First-principles data

PBEsol predicts that orthorhombic Ti2Fe4AlSiH in Pmmm has a net moment of 0.00 μB/atom.
r2SCAN+rVV10 predicts that monoclinic InV2Cl6 in P2/m has a density of 3.10 g/cm³, an energy above competing phases of 61 meV/atom and a cohesive energy of 3.82 eV/atom.
r2SCAN predicts that hexagonal Y2CoP in P6_3/mmc has a calculated band gap of 0.00 eV.
r2SCAN gives NbIr3 in Pm-3m a shear modulus of 222 GPa and a Young's modulus of 547 GPa.
a search for surface states (r2SCAN) gives beta-Ga2Se3 in Cc a calculated reach of empty surface states into the gap of 0.00 eV, a calculated reach of filled surface states into the gap of 0.00 eV and a calculated part of the gap that surface states fill of 0.00 eV.
r2SCAN gives the (112) surface of Re5Ge3 in I4/mcm (remark: perhaps lowered by a distortion) a surface energy of 1.14 J/m2.
HSE06+TS (on r2SCAN+rVV10's structures) predicts that monoclinic SnSb2O6(OH)2 in C2/m (scheme: MBD-FI, parts: layers) has an exfoliation energy in HSE06+TS of 61.2 meV/Å².
r2SCAN predicts that the (101) surface of orthorhombic YIrAl in Pnma has a work function of 3.21 eV.